Compound & Space group & System & Method & Remark & EA [eV] \\
\hline
melilite-type Ba$_{2}$CuGe$_{2}$O$_{7}$ & - & (100)-oriented surface, t$_{film}$ = 8.5 Å & HISS & - & 2.47 \\
PbCdI4 & C2/m & sheet, 1 layer & rVV10 & - & 4.15 \\
nickel chloride (NiCl$_{2}$) & P6$_{3}$mc & freestanding sheet, layer count 2 & DFT (LDA) & - & 5.56 \\
CaMgS$_{2}$ & Cmcm & (001)-oriented surface, t$_{film}$ = 8.2 Å & PBEsol+D3(BJ) & - & 2.12 \\
PdTl$_{2}$Cl$_{6}$ & Fm-3m & (110)-oriented surface, t$_{film}$ = 13.7 Å & DFT (r2SCAN) & - & 6.23 \\
HgZn$_{2}$Te$_{3}$ & Imm2 & (010)-oriented surface, t$_{film}$ = 13.2 Å & DFT (LDA) & - & 3.89 \\
SrSbO$_{2}$Cl & Cmcm & (100)-oriented surface, t$_{film}$ = 5.6 Å & HSE12 & - & 3.55 \\
calcium metagermanate perovskite & Pnma & (100)-oriented surface, t$_{film}$ = 5.3 Å & r²SCAN+rVV10 & - & 2.46 \\
UCrO$_{4}$ & P2$_{1}$/c & (001)-oriented surface, t$_{film}$ = 5.3 Å & hybrid DFT (HSE06) & doubtful & 2.74 \\
HgTeSe$_{2}$ & - & As replacing Se (As$_\text{Se}$) in a sheet, substitution level 1/24 & DFT (r2SCAN) & - & 5.40 \\
ordered Ca$_{2}$NCl$_{0.5}$I$_{0.5}$ & R-3m & (11-20)-oriented surface, t$_{film}$ = 5.5 Å & hybrid DFT (HSE06) & - & 2.10 \\
Zr2TiGeO8 & Cmmm & (100) surface, 9.9 Å film & hybrid DFT (HSE06) & - & 5.83 \\
6H-lead iodide & - & freestanding sheet, 1 monolayer & rev-vdW-DF2 & - & 3.98 \\
SrTiN$_{2}$ & P4/nmm & (100)-oriented surface, t$_{film}$ = 9.6 Å & hybrid DFT (HSE06) & - & 1.40 \\
AcZn$_{2}$VN$_{4}$ & I-42m & (100)-oriented surface, t$_{film}$ = 8.0 Å & BEEF-vdW & - & 4.72 \\
AgTlI$_{2}$ & I4/mcm & (100)-oriented surface, t$_{film}$ = 4.1 Å & hybrid DFT (HSE06) & - & 3.27 \\
rubidium hexafluorobismuthate (RbBiF$_{6}$) & R-3 & (11-20)-oriented surface, t$_{film}$ = 15.7 Å & r²SCAN+SOC & - & 6.33 \\
CsGeSbBr6 & P312 & (11-20) surface, 7.2 Å film & DFT (r2SCAN) & - & 3.42 \\
Rb$_{2}$PdO$_{2}$ & Immm & (010)-oriented surface, t$_{film}$ = 12.3 Å & hybrid DFT (HSE06) & - & 1.46 \\
LiAlSe2 & Pna21 & (010) surface, 12.4 Å film & DFT (r2SCAN) & - & 2.95 \\
PbCdZn$_{2}$Se$_{4}$ & I-4 & (100)-oriented surface, t$_{film}$ = 12.2 Å & DFT (r2SCAN) & doubtful: the cells may differ in a second way, such as a distortion that only some of them made, so their differences needn't come from the stated change & 4.35 \\
Rb$_{2}$CaBr$_{4}$ & C2/m & (110)-oriented surface, t$_{film}$ = 8.2 Å & HISS & - & 1.88 \\
MgPSe3 & R-3 & sheet, 3 layers & r²SCAN+D3(BJ) & - & 3.81 \\
Ga$_{4}$N$_{3}$As & Cm & (010)-oriented surface, t$_{film}$ = 5.0 Å & hybrid DFT (HSE06) & - & 3.97 \\